At the DFT (PBEsol) level, the CoCr2C(100) surface (Pnma) (thickness t = 7.7 Å) shows a density of states within about 0.2 eV of the Fermi level of 1.114 states/eV per atom, a spin polarisation near the Fermi level of 6.70 % and a largest spin moment on one atom of 1.169 μB.
According to optPBE-vdW, the Al3NiPt2Hf3(10-10) surface (P-62m) (thickness t = 18.3 Å) (remark: doubtful) has a density of states within about 0.2 eV of the Fermi level of 0.482 states/eV per atom.